Simulation summary

hydroxylated monoclinic HfO2(001), with 7.6 bridging OH per nm², surface O atom (bonded to H and 2 Hf; 0.2 Å below the adsorbate-free surface's top heavy atom) beside reacted NF3 (split into NO (with O from the slab, on O) and 3 × F (on Hf)), coverage 0.95 per nm²; r2SCAN on r2SCAN+rVV10 geometries (remark: other products may be lower); Bader charge on O in the ground state: -1.34 e; final-state Bader charge of O, including the core-hole charge: -0.83 e